Q: What does DFT (PBEsol) give for diffusion of the interstitial B along the coincidence interface of RuAl(110) with Ti-terminated TiN(111) (commensurate 13:21 interface supercell, rotated 11.3°, TiN strained 1.7%/-1.2%) (remark: the same calculation in r2SCAN missed its lab check; an idealized interface)?
A: The segregation energy from the same defect in bulk RuAl (negative if bound) is -1.07 eV.